Task: estimate the r2SCAN result for Ba2SrIr in Immm.
Answer: mean atomic volume 46.8 Å3/atom

Q: What does r2SCAN+rVV10 give for Al3InSb4 in No. 215?
A: The net spin moment is 0.00 μB per atom.

Task: estimate the r2SCAN result for the Fe3Mn2 (010) surface in No. 15.
Answer: surface formation energy 2.04 J/m2

Task: estimate the HSE06 result for Ga2Cu2Te3S in No. 5.
Answer: calculated electronic band gap 1.48 eV

Q: What does AFQMC on cohesion (with the RPA's size correction) give for CuBaTeF in No. 129?
A: The auxiliary-field QMC cohesive energy E_coh is 4.312 eV per atom and the relative correlation contribution to the cohesive energy is 36 %.

Q: What does HSE06 give for ThCN in C2/m?
A: The calculated electronic band gap is 2.39 eV.

Q: What does HSE06 give for Li2AgP in P63/mmc?
A: The calculated electronic band gap is 0.00 eV.

Task: estimate the r2SCAN result for the (11-24) surface plane of nickeline (NiAs) (no spin).
Answer: surface formation energy 1.03 J/m2

Task: estimate the r2SCAN result for RuVTa2 in No. 225.
Answer: mean atomic volume 15.6 Å3/atom

Q: What does r2SCAN give for Ni3Fe2 in No. 12?
A: The rigidity modulus is 74 GPa and the modulus of elasticity is 198 GPa.

Q: What does PBEsol give for Al3Fe2Mn in No. 123?
A: The calculated electronic band gap is 0.00 eV.

Task: estimate the r2SCAN+rVV10 result for the (102) surface of KSn3As3 in Pnma.
Answer: surface formation energy 0.49 J/m2